1. β-Ga2O3, zirconium–oxygen defect pair (Zr_Ga–O_i), defect charge 0, S = 1/2, Ga position (6 × O, d_avg = 2.00 Å), ~C1 point symmetry: DD-PBE0 on HSE06 geometries (remark: this charge is never the stable one) total spin-up minus spin-down population of the Ga atoms -0.02 electrons, total spin-up minus spin-down population of the O atoms 1.04 electrons, total spin-up minus spin-down population of the Zr atoms -0.01 electrons
2. one O atom on free-standing graphene with a divacancy whose 4 rim atoms are replaced by O, at the landing position: r2SCAN+rVV10 perpendicular distance to the sheet mid-plane 1.42 Å, Bader effective charge of O -0.88 e, local magnetic moment of O (PAW sphere) 0.00 μB, shortest guest–sheet O–C distance 1.45 Å, maximum displacement of the membrane atoms 0.28 Å, magnetic moment from the integrated net spin density 0.00 μB
3. hexagonal Ta2AlC (#194), titanium diffusion via vacancies, begun from Ti on an Al site and an Al vacancy, lowest pair configuration with Ti relocated to an Ta site: r²SCAN (remark: not checked against measurements; the host rearranges differently round the pair and the lone vacancy) vacancy–solute binding energy, positive for attraction 0.20 eV
4. transition state of the gas-phase reaction HfCpCl3 + cyclo[OSiH2OSiH2OSiH2] → Hf(OSiH2OSiH2OSiH2(cyclo[CHCHCHCHCH]))Cl3, singlet path; second reactant: a molecular model of a siloxane ring of three Si; surface modeled: silica: ωB97X-D3(BJ) (remark: another of the model's groups binds in the highest saddle, which may lie too low) MBO(Hf–C) for the breaking bond 0.75, MBO(Si–O) for the breaking bond 0.73, Mayer bond index for the forming Hf-O bond 0.48
5. low quartz (SiO2), tin–copper defect pair (Sn_Si–Cu_i), charge +2, spin 1/2, about C1 symmetry, nucleus: O with 2 Si at 1.68 Å and 1 Cu at 1.91 Å, 1.91 Å from the atom with the most spin: HSE06 smallest-magnitude principal value of the ¹⁷O hyperfine tensor -20.4 MHz, intermediate-magnitude principal value of the ¹⁷O hyperfine tensor -20.4 MHz, ¹⁷O HFC principal value Aii (greatest in magnitude) -48.6 MHz, A_iso^core(¹⁷O) 6.43 MHz
6. interstitial Ca in amorphous TiO2, EF halfway between the valence and conduction band edges: PBEsol on r2SCAN geometries (remark: not checked against measurements; a learned potential made the glass) q of the most stable charge state 2 e
7. hexagonal La2O3, hafnium–yttrium defect pair (Hf_La–Y_La), charge 0, spin 1/2, about C1 symmetry, nucleus: Hf with 6 O at 2.10 to 2.16 Å, part of the defect, 3.78 Å from the atom with the most spin: PBEsol on HSE06 geometries (remark: the isotropic part lacks core polarization) ¹⁷⁷Hf Fermi contact hyperfine interaction 15.0 MHz, ¹⁷⁷Hf anisotropic hyperfine parameter b (A∥ = a + 2b) 0.23 MHz
8. amorphous Sc2O3, one Ne atom, at one cell's lowest site, centred 1.94 Å from the nearest atom of the undisturbed glass, closest contact Ne to O 2.42 Å: r2SCAN+rVV10 (remark: not checked against measurements; a learned potential made the glass; bonds of the glass change) solution energy (relative to the free gas, negative if bound) 0.75 eV, zero-point correction to the dissolution energy 0.04 eV
9. amorphous phase of In-Ga-Zn-O with 1:4:1 cation stoichiometry, O atom (bonded to 1 In, 2 Ga and 1 Zn; 3.16 Å from the defect) at an O vacancy (charge 0; the missing O was bonded to 3 In and 1 Ga; nearest metals Ga at 1.6 Å, In at 1.8 Å, In at 2.6 Å, In at 2.7 Å and Ga at 3.2 Å): r²SCAN (remark: not checked against measurements; a learned potential made the glass; with the core hole its sign may differ) O 1s binding energy shift in the initial-state approximation, relative to the O mean in the pristine film 0.29 eV, initial-state oxygen 1s core-electron binding energy minus that of the same atom without the defect 0.06 eV
10. amorphous phase of In-Ga-Zn-O with 3:1:2 cation stoichiometry, Ga atom (bonded to 4 O; 3.43 Å from the defect) at an O vacancy holding one H (charge -1; as H on metal; the missing O was bonded to 1 In and 2 Zn; nearest metals Zn at 1.8 Å, Zn at 2.0 Å, In at 2.1 Å, In at 3.3 Å and Ga at 3.4 Å): LAK on r2SCAN geometries (remark: such values missed their lab check; a learned potential made the glass; it may ionize in a larger cell; metals trap two of the electrons, and in HSE06 such forms are almost never as stable as charge +1) ⁷¹Ga C_Q 22.0 MHz
11. β-Si3N4(0001) with 6.0 × 10¹⁴ Si-H and 6.0 × 10¹⁴ NH cm⁻², etch step (*N)2(*NH)SiH + H2O(g) → (*N)(*NH)SiH(OH) + *NH (H2O breaking the Si-N back bond (to *N)), periodic slab with a lateral area of 1.50 nm²: transition-state theory on RPBE//r2SCAN+rVV10 (remark: r2SCAN+rVV10 missed its lab check on barriers) decadic logarithm of the barrier-crossing frequency per vacant site in s⁻¹ from the gas at 1 Torr and 25 °C -22.1, decadic logarithm of the barrier-crossing frequency per vacant site in s⁻¹ from the gas at 1 Torr and 250 °C -11.9, decadic logarithm of the barrier-crossing frequency per vacant site in s⁻¹ from the gas at 1 Torr and 600 °C -6.3
12. bare GaSb(110) surface, etch step *Ga + *SbH2 + HF(g) → *Ga-F + SbH3(g) (HF turning SbH2 into SbH3; once the site has reacted with 2 HF), lateral cell area of 1.58 nm²: r2SCAN+rVV10 (remark: the reference surface relaxed to a lower form) Bader charge on the reacting Sb atom in the transition state 0.66 e, Bader charge on the reacting F atom in the transition state -0.71 e, Bader charge on the reacting H atom in the transition state 0.17 e
13. clean α-Al2O3(0001), reaction AlCl3(PEt3)* + 3 H* (on O) → Al vacancy holding 3 H + AlCl3(PEt3)(g) at a top Al atom (originally bonded to 3 O), lateral cell area of 1.37 nm²: RPBE//r2SCAN+rVV10 (remark: not checked against measurements; a state may be metastable) etch product desorption energy 0.82 eV
14. one adsorbed Cl atom on the bare (100) surface of ZrN: r2SCAN+rVV10 (remark: the program warned about an electronic state) adatom–Zr bond length (shortest) at the most stable site 2.49 Å, adsorption height at the most stable site, measured from the clean surface's topmost atom 2.56 Å, q_Bader at the most stable adsorption site -0.76 e, unsigned Hirshfeld spin moment of the adatom in its ground-state adsorption site 0.00 μB
15. CoCl2 adsorbed on the CH3-precovered Si-terminated CoSi2(111) surface (5.4 CH3/nm²), simulation cell of 1.12 nm² in the surface plane: RPBE//rev-vdW-DF2 (remark: the same calculation in rev-vdW-DF2 missed its lab check on clean surfaces; the surface itself rearranges; the layer rearranges into a lower form than its reference) chemisorption or physisorption energy (negative if bound) -2.53 eV, E_ads − E_ads(clean surface), positive if weaker -0.16 eV
16. interstitial H near the Si3N4/Si(111) interface, 4.1 Å into Si from interface 2, 2 Si bonds at q = +1, 1 Si bonds at q = -1: HSE06 (remark: one site in one model) integrated spin density in charge state +1 0.00 μB, nearest-neighbour distance of the H atom (H–Si), q = +1 1.621 Å, partial charge of the hydrogen atom from intrinsic atomic orbitals, charge state +1 -0.13 e
17. InP, sulfur–vacancy defect pair (S_P–V_In), most favourable atomic arrangement for each defect charge: DD-r2SCAN V_rel (q = -1, EF = VBM) -13.8 Å^3, relaxation volume of the defect with charge -1, electron chemical potential at the CBM -27.8 Å^3, lowest (most negative or least positive) strain derivative of the formation energy among defect orientations, (001) biaxial tension, charge state -1, Fermi level at the valence band maximum 41 meV/%, (dE_f/dε_∥)_max over orientations, (001) biaxial strain, tension positive, q = -1, EF = E_VBM 63 meV/%, minimum ∂E_form/∂ε over orientations, uniaxial tension along [110] with lateral relaxation, charge state -1, Fermi level at Ev 12 meV/%, upper limit over orientations of the formation energy vs. tensile strain slope, uniaxial stress along [110], charge -1, Fermi energy at the valence band edge 50 meV/%
18. non-crystalline Ga-Zn oxide of metal composition Ga:Zn = 1:2, Zn atom (bonded to 3 O; to 4 O without the defect; 3.83 Å from the defect) at an O vacancy (charge 0; the missing O was bonded to 1 Ga and 3 Zn; nearest metals Zn at 1.4 Å, Zn at 1.8 Å, Zn at 1.8 Å, Ga at 3.2 Å and Zn at 3.2 Å): HSE06 on r2SCAN geometries (remark: such values missed their lab check; a learned potential made the glass; includes a lasting rearrangement of the glass; the sign means little, as η is near 1) C_Q (e²qQ/h) of ⁶⁷Zn -49.7 MHz
19. Ir (Fm-3m), dissolved Y: RPBE on r2SCAN geometries (remark: the same calculation in r2SCAN missed its lab check on differences between solutes) equilibrium activation enthalpy of vacancy-assisted diffusion, with its most stable site as the zero of energy 3.37 eV
20. InAlP2 (P-4m2) containing 1.4×10²¹ Si atoms/cm³ in place of 12.5% of the In atoms, ordered alloy phase, periodic dopants in the neutral charge state, undoped r2SCAN lattice vectors, spin-orbit effects omitted: HSE06 on r2SCAN geometries (remark: not checked against measurements) free-electron density normalized to the dopant density (n/N_dop) 1, computed band gap Eg of the undoped host 2.266 eV
21. gaseous RhMe3, name: trimethylrhodium: binary-encounter-Bethe (BEB) theory on Hartree-Fock orbitals with an ωB97M-V threshold (remark: not checked against measurements) total electron-impact ionization cross section at 10 eV 0.296 Å²
22. 4H-SiC (#186), phosphorus–carbon defect pair (P_C–C_i), h configuration on the C sublattice, M(q = +3) = 0 μ_B, M(q = +2) = 1 μ_B, with the q = +2 state metastable: HSE06 + one-dimensional multiphonon theory (remark: it has rearranged away from the named sites; the pair isn't bound at some charges; the repulsion is overstated; depends on where the coupling is taken; such values missed their lab check badly, and real capture can be far faster) hole capture cross section by direct multiphonon emission at 300 K for the defect in charge state +2 1.4e-22 cm², hole capture cross section by direct multiphonon emission at 150 K for the defect in charge state +2 2.8e-24 cm², hole capture cross section by direct multiphonon emission at 450 K for the defect in charge state +2 1.4e-21 cm², Cp (300 K, direct multiphonon capture, defect charge q = +2 before capture) 1.3e-15 cm³/s, activation energy of the hole capture cross section near 300 K for charge state +2 0.15 eV
23. SiH2Cl2 adsorbed on the CH3O-precovered Si-terminated TaSi2(10-12) surface (7.9 CH3O/nm²), simulation cell of 1.53 nm² in the surface plane: r2SCAN+rVV10//rev-vdW-DF2 (remark: the same calculation in rev-vdW-DF2 missed its lab check on clean surfaces; the surface itself rearranges; the layer rearranges into a lower form than its reference; an adsorbed state may be short-lived; it may split as it lands; the layer has a lower arrangement that the search missed; the search may have missed a lower arrangement of the layer; may include a further rebuilding of the surface; it binds differently on the clean surface) E_ads − E_ads(clean surface), positive if weaker 0.56 eV
24. a single Cl adatom on Mo(100): RPBE (remark: not checked against measurements) adsorption energy relative to the free atom (negative = bound) -4.204 eV